| Compound | Space group | System | Functional | Remark | Result |
|---|---|---|---|---|---|
| Cu2I3 (010) | Cc | 18.4 Å thick film | DFT (r2SCAN) | - | D(E) averaged from about 0.2 eV below to about 0.2 eV above E_F 0.958 states/eV per atom |
| Mg6Ir2Rh (10-10) | P-3m1 | 7.8 Å thick film | hybrid DFT (HSE06) | - | E_vac − E_F 3.7 eV |
| Cr3Al4 | I4/mmm | - | PET-OMat-S (machine-learned potential) | - | lowest q = 0 optical phonon frequency ν_opt (minus sign if imaginary) 145.7 cm-1 |
| NiAl5 | P4/mmm | - | r²SCAN+rVV10 | - | heat of formation -0.2 eV/atom |
| BaCaSb | P4/nmm | neutral Sb vacancy (V_Sb), 24-atom host supercell | DFT (r2SCAN) | - | D(E) averaged from about 0.4 eV below to about 0.4 eV above E_F 1.146 states/eV per atom |
| Fe3Pt4Cu | P4/mmm | - | DFT-PBEsol | - | D(E) averaged from about 0.4 eV below to about 0.4 eV above E_F 0.775 states/eV per atom; spin polarization around the Fermi energy -19.33 %; shear modulus (VRH average) 100.7 GPa; VRH Young's modulus 263.5 GPa; C11 412.3 GPa; C12 102.5 GPa |
| Sc5CoGa4 (110) | P4/mmm | 6.8 Å thick film | hybrid DFT (HSE06) | doubtful | net magnetization 0.1 μB per atom |
| wolframite-type MgMoO4 | P2/c | - | DFT (LDA) | - | electron band mass 1.52 mₑ |
| Cs5H4Br | C2/m | neutral H vacancy (V_H) (site 1 of 2), 30-atom host supercell | DFT (r2SCAN) | - | total spin magnetic moment of the cell 1 Bohr magnetons; highest spin magnetic moment among all atomic sites 0.025 Bohr magnetons |
| CdZn2Se3 | Cc | - | MACE-MPA-0+D3(BJ) (machine-learned potential) | - | atomic volume 25 Å³/atom |
| YScPt2 | Fm-3m | - | PET-OMat-S (machine-learned potential) | - | atomic volume 20 Å³/atom |
| ZnO2 | Pa-3 | Ga substitutional on Zn (Ga_Zn), 1/16 substitution | r²SCAN+D4 | doubtful: a missing or small moment may come from starting with too little spin, or none | substitutional energy 1.2 eV |
| CaLa2Pt2 | P4/mbm | (100) surface, 7.9 Å film | HISS+SOC | doubtful: it includes the strain energy of another functional's geometry | surface energy per unit area 0.7 J m⁻² |
| Cd3Hg2ZnTe6 | P1 | neutral Zn on the Cd site (Zn_Cd) (site 2 of 3), vs. pure elements, 36 atoms/cell | MS1 | doubtful: it includes the strain energy of another functional's geometry | energy of formation 0.0 eV |
| Ga3B2As5 | Imm2 | neutral As vacancy (V_As) (next to 2 B and 2 Ga), 50-atom host supercell | DFT-PBEsol | doubtful: it relaxed to a cell whose proportions differ from the given one's by over 8% | total spin magnetic moment of the cell 0.834 Bohr magnetons; highest spin magnetic moment among all atomic sites 0.160 Bohr magnetons |
| YbZn2As2 (11-20) | P-3m1 | 4.1 Å thick film | DFT (r2SCAN) | - | surface energy per unit area 0.7 J m⁻² |
| Li3TaO4 | C2/m | - | r²SCAN+D3(BJ)-ATM | - | heat of formation -2.7 eV/atom |
| Nb2Ni | I4/mcm | (100) surface, 12.3 Å film | DFT-PBEsol | - | D(E) averaged from about 0.2 eV below to about 0.2 eV above E_F 1.170 states/eV per atom |
| HfCo6Zn5 (010) | Cmmm | 6.1 Å thick film | BEEF-vdW | - | net magnetization 0.3 μB per atom |
| perovskite LaInO3 | - | H substitutional on O (H_O) (3-fold site), 1/24 substitution | DFT (r2SCAN) | - | cell parameter a 5.979 Å; length of lattice vector b 8.273 Å; c-axis length 5.743 Å; mean dopant-site bond length (CN = 3) 2.280 Å; relative change in mean atomic volume 0.903 % |
| Cu2C2N2SeS | Cm | - | hybrid DFT (HSE06) | - | calculated density 3.152 g/cm^3; average nearest-neighbor distance 1.496 Å; cell parameter a 23.17 Å; length of lattice vector b 3.988 Å; c-axis length 6.924 Å; lattice angle β of the conventional cell 107.1 ° |
| ScAgZrSe4 | Imma | Lu substituting for Sc, 1 in 4 | SevenNet-0 (machine-learned potential) | - | substitutional energy -0.3 eV |
| CaPt2AlGe | P4/nmm | (100) surface, 6.1 Å film | hybrid DFT (HSE06) | - | E_vac − E_F 4.0 eV |
| MnZnCr4S8 | F-43m | neutral Zn on the Cr site (Zn_Cr), 28-atom host supercell | DFT (r2SCAN) | - | avg. 1NN radial relaxation around the defect (+ outward, − inward) 0.069 Å; largest displacement of a host atom 0.086 Å |
| TiNbMo4 (010) | Cmmm | 14.3 Å thick film | DFT (r2SCAN) | doubtful | D(E) averaged from about 0.2 eV below to about 0.2 eV above E_F 1.132 states/eV per atom |
| MgSc3In2 | - | (110) film, about 8 Å thick, with Tl for the outermost In | WC | - | D(E) averaged from about 0.2 eV below to about 0.2 eV above E_F 1.344 states/eV per atom |
| Sn2As2Se5 | P-3m1 | Br substitutional on Se (Br_Se) (next to 3 As), 1/20 substitution | hybrid DFT (HSE06) | - | calculated occupied-unoccupied gap 0.000 eV |
| RhPd3 | I4/mmm | (100) surface, 3.9 Å film | DFT (r2SCAN) | doubtful | E_vac − E_F 5.0 eV |
| LaCoAs2 | I4/mmm | neutral As vacancy (V_As) (4-fold site), vs. pure elements, 32 atoms/cell | DFT-PBEsol | doubtful: it relaxed to a cell whose proportions differ from the given one's by over 8% | energy of formation 4.0 eV |
| MgY3C | Pm-3m | neutral C vacancy (V_C), 40-atom host supercell | r²SCAN+SOC | - | D(E) averaged from about 0.4 eV below to about 0.4 eV above E_F 0.933 states/eV per atom |
| TaNb2Ru5 | Pbam | W substitutional on Ta (W_Ta), 1/4 substitution | r²SCAN+SOC | - | D(E) averaged from about 0.4 eV below to about 0.4 eV above E_F 0.494 states/eV per atom |
| Ta2NbVO10 | Amm2 | - | TASK | - | calculated largest E_g near the Fermi energy 2.769 eV; calculated occupied-unoccupied gap 2.769 eV |